DFT results

crystal & system & functional & remark & result \\
\hline
a Ga dangling bond (backed by three N) with Ge in place of the Ga near the interface of SiO2 on the polar faces of Al0.25Ga0.75N & 0.6 Å into the Al0.25Ga0.75N from interface 1, the metal face, (0001), of Al0.25Ga0.75N against SiO2 & DFT-r2SCAN & one site in one model; one charge is only metastable; includes a wider rearrangement of the stack; the carrier is trapped on other atoms nearby; the same calculation in HSE06 missed its lab check & thermodynamic charge-state transition energy (0/-1) from the valence band top of Al0.25Ga0.75N 3.34 eV \\
O on N's site near the interface of Al2O3 on Al0.25Ga0.75N(0001) & 3.6 Å into the Al0.25Ga0.75N from interface 1, the Ga face, (0001), of Al0.25Ga0.75N against Al2O3 & TASK & one site in one model; the same calculation in HSE06 missed its lab check & thermodynamic charge-state transition energy (+1/-1) from the valence band top of Al0.25Ga0.75N 3.59 eV \\
•N≡Al2Ga dangling bond with an added F, near the interface of Si3N4 on polar-face Al0.25Ga0.75N & 1.0 Å into the Al0.25Ga0.75N from interface 2, the N face, (000-1), of Al0.25Ga0.75N against Si3N4 & HISS & one site in one model; a lower structure may be missing; the passivant doesn't stay bonded at the defect; the defect moves or rebonds away from this site; a nearby site is lower; a lower state of another sort isn't counted; its depth differs with its charge; the same calculation in HSE06 missed its lab check & thermodynamic charge-state transition energy (0/-1) from the valence band top of Al0.25Ga0.75N 1.65 eV \\